Calculated properties

Compound & Space group & Case & Theory & Remark & Result & measured \\
\hline
HP-Bi2O3 & P31c & -1.6% biaxial strain in the (10-10) plane & GGA-PBEsol & - & lowest optical phonon frequency at Γ (imaginary shown as negative) 40.26 cm^-1; mean electronic dielectric constant ε_∞ 8.011; directionally averaged long-wavelength refractive index 2.830 & unstrained Bi2O3 (monoclinic, P21/c): refractive index = 2.45 (at 589 nm, only one index listed) \\
ScTi2InN & P4/mmm, no. 123 & - & optPBE-vdW & - & calculated bandgap energy 0.00 eV & - \\
orthorhombic SiS2 & Ibam & -3% uniaxial strain along [100] & HSE06+D3 & - & longest Si bond length in the first coordination shell 2.125 Å & - \\
MgHg3TeSe3 & Cm, no. 8 & - & r²SCAN & without LO-TO splitting & ω_max(Γ) 277 cm^-1 & - \\
Bi3O4I & P4/mmm, no. 123 & - & DFT-LDA & without LO-TO splitting & ω_max(Γ) 492 cm^-1 & - \\
VNi & P4/nmm, no. 129 & - & HSE & - & calculated bandgap energy 0.00 eV & - \\
BiTlF6 & R-3, no. 148 & - & r²SCAN & doubtful: it relaxed to a cell whose proportions differ from the given one's by over 8% & static dielectric constant 10.8 & - \\
tetragonal TlInTe2 & I4/mcm, no. 140 & pressure: 4.5 GPa & r²SCAN & - & relative change in volume ΔV/V_0 -12.85 % & - \\
MgCd2S3 & P-3m1 & +4.5% biaxial strain in the (0001) plane, other dimensions held & r²SCAN & - & static dielectric constant 50.4 & - \\
CdNSe3 & R-3, no. 148 & - & optB88-vdW & - & near-Fermi-level density of states (DOS, window half-width ≈ 0.4 eV) 0.214 states/eV per atom & - \\
ordered Sn0.4Si0.1Ge0.5 & Cm, no. 8 & - & AM05 & - & near-Fermi-level density of states (DOS, window half-width ≈ 0.2 eV) 0.037 states/eV per atom & - \\
YScSb2 & R-3m, no. 166 & - & GGA-PBEsol & without LO-TO splitting & ω_max(Γ) 227 cm^-1 & - \\
SbGa3P3As & R3m, no. 160 & - & HSE & - & volume 23.2 Å³/atom & - \\
CsLiNiF6 & P312, no. 149 & at the lattice parameters of CsLiPdF6 & GGA-PBEsol & - & lowest optical phonon frequency at Γ (imaginary shown as negative) 44.42 cm^-1 & - \\
Ti3FeAl4 & P4/mmm, no. 123 & - & HSE & - & near-Fermi-level density of states (DOS, window half-width ≈ 0.2 eV) 0.456 states/eV per atom & - \\
Cd2ZnSeS2 & Cmc21, no. 36 & - & HISS & - & calculated bandgap energy 2.72 eV & - \\